MACE-MPA-0 (machine-learned potential) predicts that Fe2Rh5Cu in I4/mmm, No. 139 has a mean atomic volume of 13.7 Å³/atom.

r2SCAN+rVV10 predicts that Cr2Cu5Ni in I4/mmm, No. 139 has an E_form of 0.14 eV per atom.

HSE06+D3(BJ) gives VMoS2Se2 in R3m, No. 160 ((0001) biaxial strain, ε = -1.6%) a magnetic moment per atom of 0.17 Bohr magnetons per atom.

PBEsol+SOC predicts that MnFe2PtPd2 in C2/m, No. 12 (in the unit cell of MnFe2PtNi2) has a D(E) averaged from about 0.2 eV below to about 0.2 eV above EF of 0.967 states/eV per atom, a largest local magnetic moment (spin contribution) of 3.022 Bohr magnetons and a magnitude of the largest atomic orbital magnetic moment of 0.057 Bohr magnetons.